Ti2MnFe (P4/mmm) / r²SCAN / Poisson ratio: 0.12 / hydrostatic bulk modulus: 52.6 GPa / universal anisotropy index: 0.59
Mo2O4(PO4) (P212121) / r2SCAN+U / Poisson ratio: 0.10
WFeB4 (P-6m2) / r²SCAN / Poisson ratio: 0.14